## germanium (100)-(2×1) surface with one OH group and one hydrogen atom per dimer and the groups lined up on one side of the row, band of the bend of OH bonded to Ge (3 modes per cell) at the reacting site before the step O-H* + Hf(NEtMe)4 → O-Hf(NEtMe)3* + HNEtMe, 1.3 nm² cell
rev-vdW-DF2 results
harmonic wavenumber (intensity-weighted mean): 913 cm-1

## SiO2(101) (α-cristobalite, 4.9 single silanols/nm²), band of the Si-O stretch of OH bonded to Si (mixed with the motion of the slab's own bonds; bend of OH bonded to Si; the higher in wavenumber of 2 such; one mode per cell) at the reacting site after the step O-H* + SiPh(OMe)3 → O-SiPh(OMe)2* + MeOH, 1.6 nm² cell
r2SCAN+rVV10 results
remark: such values missed their lab check in r2SCAN+rVV10; the product may have lower forms
harmonic wavenumber: 1007 cm-1
harmonic wavenumber with D in place of H: 973 cm-1

## monoclinic ZrO2 (P21/c), Si on Zr's site next to Ti on Zr's site, charge 0, C1 symmetry, local vibrational mode: the 3rd highest of 3
r2SCAN results
remark: its lab check passed, but had no case like this; the structure may be metastable in r2SCAN; may lie within the host's longitudinal optical band
harmonic wavenumber: 848 cm-1
harmonic wavenumber (³⁰Si in place of ²⁸Si at the defect's Si): 840 cm-1
harmonic wavenumber (¹⁸O in place of ¹⁶O at an O 1.66 Å from the defect's Si): 823 cm-1

## diamond cubic Si (Fd-3m), Se on Si's site next to interstitial O, charge +1, Cs symmetry, local vibrational mode: the 2nd highest of 2, mostly of atoms other than the defect's O
HSE06 at r2SCAN's lattice results
harmonic wavenumber (64-site cell, one k-point): 648 cm-1